Computed values

Within LDA, ordered LiBr0.5I0.5(110) surface (I-42d) (8.6 Å film) is found to have a conduction band minimum below the vacuum level of 2.52 eV.
Within vdW-DF2, the (100) facet of HgMgS<sub>2</sub> (Pna2<sub>1</sub>, orthorhombic) (10.6 Å thick layer) is found to have a conduction band minimum below the vacuum level of 4.32 eV.
The (11-20) surface of CdAl4Sb4S (R3m) (4.3 Å film) was studied in GGA-PBEsol, where its conduction band minimum below the vacuum level equals 3.71 eV.
The point defect In<sub>Ge</sub> in a sheet of GeS (substituted fraction x = 1/16) was studied in GGA-PBEsol (remark: doubtful), where its conduction band minimum below the vacuum level equals 5.24 eV.
The (11-20) facet of Ga<sub>4</sub>HgP<sub>4</sub>Se (R3m, rhombohedral) (7.8 Å thick layer) was studied in TM, where its conduction band minimum below the vacuum level equals 4.03 eV.
A two-dimensional (2D) nanosheet of ScSe<sub>3</sub>Si was studied in SG4, where its conduction band minimum below the vacuum level equals 4.81 eV.
The (010) facet of Br<sub>3</sub>FeTl (Pnma, orthorhombic) (3.8 Å thick layer) was studied in HSE06, where its conduction band minimum below the vacuum level equals 3.24 eV.
Within HISS, the (10-11) facet of quartz-type GeO<sub>2</sub> (10.3 Å thick layer) is found to have a conduction band minimum below the vacuum level of 6.02 eV.
Within r²SCAN, the point defect N<sub>O</sub> in a sheet of H<sub>2</sub>O<sub>6</sub>P<sub>2</sub>Zr (substituted fraction x = 1/18) (remark: doubtful) is found to have a conduction band minimum below the vacuum level of 4.79 eV.
Within LDA, the (110) facet of antifluorite ORb<sub>2</sub> (14.2 Å thick layer) is found to have a conduction band minimum below the vacuum level of 0.62 eV.
The (100) surface of Na2InGaSe4 (I-4) (16.8 Å film) was studied in optB88-vdW, where its conduction band minimum below the vacuum level equals 4.28 eV.
The (11-20) facet of BeTe<sub>2</sub>Zn (P3m1, trigonal) (10.3 Å thick layer) was studied in GGA-PBEsol, where its conduction band minimum below the vacuum level equals 3.40 eV.
Within rVV10, a two-dimensional (2D) nanosheet of C<sub>2</sub>CuF<sub>6</sub>O<sub>6</sub>S<sub>2</sub> (P-1, triclinic) (2-layer) is found to have a conduction band minimum below the vacuum level of 6.54 eV.
The (110) facet of Ca<sub>2</sub>N<sub>5</sub>W<sub>2</sub> (C2/m, monoclinic) (14.0 Å thick layer) was studied in optB88-vdW, where its conduction band minimum below the vacuum level equals 2.11 eV.
Within TASK, a two-dimensional (2D) nanosheet of Br<sub>2</sub>HfS<sub>2</sub> is found to have a conduction band minimum below the vacuum level of 3.82 eV.
ordered Ga0.5Al0.5Bi(110) surface (I-42d) (4.5 Å film) was studied in MS-B86bl, where its conduction band minimum below the vacuum level equals 3.55 eV.